Calculated properties

formula & space group & case & theory & remark & result \\
\hline
RhAsS & Pmn21 & - & LDA & doubtful: it includes the strain energy of another functional's geometry & heat of formation -0.73 eV/atom \\
GaS (gallium sulfide) & C2/m & two-dimensional crystal, 1-layer & rVV10 & - & energy of cleavage 0.33 J/m² \\
Mg$_{2}$Ni$_{3}$As (magnesium nickel arsenide) & P6$_{3}$/mmc & Ag-on-Mg substitution, on 1 of 12 sublattice sites & r²SCAN & - & substitutional energy 1.00 eV \\
Sc5GaN6 & Pmmm & C substituting for N (site 2 of 4), 1 in 24 & HSE06 & - & calculated energy separation between the highest filled and lowest empty states 0.000 eV \\
NaSrAs (sodium strontium arsenide) & F$\bar{4}$3m & neutral vacant Na site, 24 atoms per supercell, pure elements as reference & SevenNet-0 (machine-learned potential) & - & energy of formation 1.01 eV \\
SrMgPd intermetallic & - & (100)-oriented film, approximately 8 Å thick, with Au on the outermost Pd sites & LDA & doubtful & near-Fermi-level density of states (DOS, window half-width ≈ 0.2 eV) 0.522 states/eV per atom \\
Hf$_{3}$Fe$_{2}$Cu intermetallic & P4/mmm & Pt-on-Fe substitution, on 1 of 8 sublattice sites & PBEsol & doubtful: the cells may be in different spin or electronic states, so their differences needn't come from the stated change & near-Fermi-level density of states (DOS, window half-width ≈ 0.4 eV) 0.716 states/eV per atom; spin polarisation in the vicinity of the Fermi level 3.38 %; net spin magnetic moment per cell 0.154 Bohr magnetons; maximum local spin moment 0.495 Bohr magnetons \\
CaBi2S4 & R-3m & - & rVV10 & - & elastic tensor component C$_{13}$ 24.66 GPa; elastic tensor component C$_{33}$ 48.67 GPa; elastic tensor component C$_{44}$ 23.16 GPa; Poisson's ratio ν$_{H}$ in the Hill approximation 0.254 \\
TlTaF$_{6}$ (thallium tantalum fluoride) & Fm$\bar{3}$m & - & HSE06 & - & V/N 27.1 A^3/atom \\
NbFeGe & Pnma & - & LDA & - & near-Fermi-level density of states (DOS, window half-width ≈ 0.4 eV) 0.805 states/eV per atom \\
Ti$_{4}$Ir$_{3}$ intermetallic & P6$_{3}$/m & (0001) slab, 11.0 Å thick layer & r²SCAN & - & E$_{vac}$ − E$_{F}$ 4.31 eV \\
Al4NP3 & Cm & - & r²SCAN & - & heat of formation -0.78 eV/atom \\
RuFeIr$_{3}$ intermetallic & - & (001)-oriented film, slab thickness of about 10 Å, indexed in the ordered cell, Ir atoms nearest the surface replaced with Pt & PBEsol & - & total magnetic moment per atom 0.35 μ_B/atom \\
TlSe-type In$_{0.5}$Ga$_{0.5}$Te & - & - & LC-ωPBE & - & calculated max. energy gap near E$_{F}$ 3.726 eV; calculated energy separation between the highest filled and lowest empty states 3.726 eV \\
TiPdAl intermetallic & P6$_{3}$/mmc & - & PBEsol & - & heat of formation -0.70 eV/atom \\
Rb$_{2}$CuBr$_{3}$ (rubidium copper bromide) & Pnma & neutral interstitial Cu, 48 atoms per supercell, pure elements as reference & r²SCAN & - & energy of formation 3.20 eV \\
Ag3Cu2 & I4/mmm & (110) surface, 4.0 Å film & r²SCAN & - & E$_{vac}$ − E$_{F}$ 4.48 eV \\
ZrSi2 & C2/c & Li substituting for Si (next to 4 Si and 4 Zr), 1 in 20 & rMS-RPBEl & - & near-Fermi-level density of states (DOS, window half-width ≈ 0.4 eV) 0.234 states/eV per atom \\
BaSr8Ca4 & I4/m & (100) surface, 14.8 Å film & r2SCAN+SOC & - & near-Fermi-level density of states (DOS, window half-width ≈ 0.2 eV) 1.319 states/eV per atom \\
LiH$_{2}$N & - & two-dimensional crystal & TM & - & ionisation energy 4.38 eV \\
K2NiF4-type Ca2SiO4 & I4/mmm & - & PBEsol+SOC & - & calculated max. energy gap near E$_{F}$ 4.238 eV; calculated energy separation between the highest filled and lowest empty states 4.238 eV \\
Sc$_{2}$Co$_{3}$Al intermetallic & R$\bar{3}$m & Cd-on-Al substitution, on 1 of 4 sublattice sites & PBEsol & doubtful: it relaxed to a cell whose proportions differ from the given one's by over 8% & near-Fermi-level density of states (DOS, window half-width ≈ 0.4 eV) 1.170 states/eV per atom; spin polarisation in the vicinity of the Fermi level -30.80 %; net spin magnetic moment per cell 4.951 Bohr magnetons; maximum local spin moment 0.517 Bohr magnetons \\
SrRh$_{2}$B$_{2}$ (strontium rhodium boride) & Fddd & O-on-B substitution, on 1 of 12 sublattice sites & PBEsol & - & near-Fermi-level density of states (DOS, window half-width ≈ 0.4 eV) 0.281 states/eV per atom \\
CdSnS2 & P4/mmm & Ga substituting for Sn, 1 in 8 & HSE12 & - & near-Fermi-level density of states (DOS, window half-width ≈ 0.4 eV) 0.126 states/eV per atom \\
Pt$_{3}$PdNi$_{4}$ intermetallic & P4mm & (1 1 0) slab, 9.5 Å thick layer & MACE-MPA-0 (machine-learned potential) & - & surface energy σ 2.00 J/m² \\
GaAlSSe$_{2}$ & Cc & - & PBEsol & - & bulk elastic modulus 32 GPa \\
Cu$_{2}$Sn intermetallic & P4/nmm & Ge-on-Sn substitution, on 1 of 8 sublattice sites & r2SCAN+SOC & - & near-Fermi-level density of states (DOS, window half-width ≈ 0.4 eV) 0.307 states/eV per atom \\
Hf2CuGe & P21/m & (010) surface, 3.7 Å film & SCAN+rVV10 & - & near-Fermi-level density of states (DOS, window half-width ≈ 0.2 eV) 1.102 states/eV per atom \\
Cs$_{3}$Bi$_{2}$Cl$_{9}$ (cesium bismuth chloride) & P321 & Cd-on-Bi substitution, on 1 of 4 sublattice sites & PBEsol & doubtful: the moment doesn't fit the electron count, so bands are partly filled on this k-mesh & net spin magnetic moment per cell 0.549 Bohr magnetons; maximum local spin moment 0.049 Bohr magnetons \\
La$_{6}$SnBi intermetallic & P4/mmm & Mg-on-Sn substitution, on 1 of 4 sublattice sites & r²SCAN & - & unit-cell parameter a 5.066 angstrom; cell length c 10.14 angstrom; average of the 12 shortest interatomic distances from the doping site 3.643 angstrom; relative change in volume per atom 0.721 % \\
Pb$_{3}$O$_{4}$ (lead oxide) & Pbam & (1 0 0) slab, 6.8 Å thick layer & HSE06 & - & average nearest-neighbour interatomic distance 2.193 angstrom; extent of the slab's atomic coordinates along the surface normal 5.527 angstrom; minimum nearest-neighbour distance 2.112 angstrom \\
PtAg$_{2}$Cu$_{3}$ intermetallic & Pmmm & (1 1 0) slab, 8.8 Å thick layer & r2SCAN+SOC & - & E$_{vac}$ − E$_{F}$ 4.79 eV \\